Simulation summary

| Compound | Space group | Method | Result |
|---|---|---|---|
| Na3RhF6 | P2_1/c, monoclinic | r2SCAN+rVV10 | mass density 3.88 g cm⁻³; energy relative to the most stable decomposition products -59 meV atom⁻¹; E_coh 4.06 eV atom⁻¹ |
| LaY3 | Pm-3m, cubic | PBE | mass density 4.99 g cm⁻³; E_coh 4.17 eV atom⁻¹; N(EF) 1.87 per eV per atom |
| AuBe55 | P-6 | r²SCAN | mass density 2.52 g cm⁻³; energy relative to the most stable decomposition products 13 meV atom⁻¹; E_coh 3.79 eV atom⁻¹; N(EF) 0.07 per eV per atom |
| Ca3PBrCl2 | P4/mmm | r²SCAN | mass density 2.64 g cm⁻³ |